Computed values

formula & space group & theory & remark & net magnetic moment μ [μ_B/atom] \\
\hline
bixbyite Y$_{2}$O$_{3}$ & - & r2SCAN+U & - & 0.00 \\
orthorhombic MgSnN$_{2}$ & - & r2SCAN+rVV10 & - & 0.00 \\
Sr3GeN3 & R-3 & r2SCAN+rVV10 & - & 0.00 \\
Ge$_{5}$As$_{2}$Te$_{8}$ & P-3m1, No. 164 & r2SCAN+D4 & - & 0.00 \\
HoB & Cmcm, No. 63 & r2SCAN+D4 & 4f moments left out & 0.00 \\
NaPm$_{3}$Se$_{4}$ & Pm-3m, No. 221 & r2SCAN+rVV10 & 4f moments left out & 0.00 \\
NaAuGe & Imm2 & r2SCAN meta-GGA & - & 0.00 \\
Lu$_{3}$HgN & Pm-3m, No. 221 & r2SCAN meta-GGA & - & 0.00 \\